Computed values

CuHg2GaTe4 (I-42m)
functional: r2SCAN+rVV10
net spin moment: 0.0 μB per atom

Pr$_8$YGa (P$\bar{3}$m1, No. 164)
functional: DFT (r2SCAN)
remark: 4f moments left out
net spin moment: 0.0 μB per atom

Cr3O4 (I41/amd)
functional: r2SCAN+U
remark: the magnetic order is undecided
net spin moment: 0.0 μB per atom

ZnIn2GeN4 (I-42m)
functional: DFT (r2SCAN)
net spin moment: 0.0 μB per atom

HgSi$_{18}$C$_{18}$ (P$\bar{3}$m1, No. 164)
functional: DFT (r2SCAN)
net spin moment: 0.0 μB per atom

CrIrF$_6$ (R$\bar{3}$, No. 148)
functional: r2SCAN+U
net spin moment: 0.4 μB per atom

CrMoN$_4$ (Pmmn, No. 59)
functional: DFT (r2SCAN)
net spin moment: 0.0 μB per atom

LaAsO (Cmcm, No. 63)
functional: DFT-PBEsol
net spin moment: 0.0 μB per atom

Pb$_2$ThS$_4$ (I$\bar{4}$2d, No. 122)
functional: DFT (r2SCAN)
net spin moment: 0.0 μB per atom

Co$_3$Ru (P$\bar{6}$m2, No. 187)
functional: DFT (r2SCAN)
net spin moment: 0.0 μB per atom

LaNiC (P42/mmc)
functional: DFT (r2SCAN)
net spin moment: 0.0 μB per atom

LiScNiGa (F$\bar{4}$3m, No. 216)
functional: DFT (r2SCAN)
net spin moment: 0.0 μB per atom

ordered Cs$_{0.5}$K$_{0.5}$I (P4/mmm, No. 123)
functional: r2SCAN+rVV10
net spin moment: 0.0 μB per atom

Li$_2$CdSiTe$_4$ (I$\bar{4}$, No. 82)
functional: DFT (r2SCAN)
net spin moment: 0.0 μB per atom

Cs$_2$SnTe$_3$ (P2$_1$/c, No. 14)
functional: r2SCAN+rVV10
net spin moment: 0.0 μB per atom

MgAl$_3$SiAs$_5$ (C222$_1$, No. 20)
functional: DFT (r2SCAN)
net spin moment: 0.0 μB per atom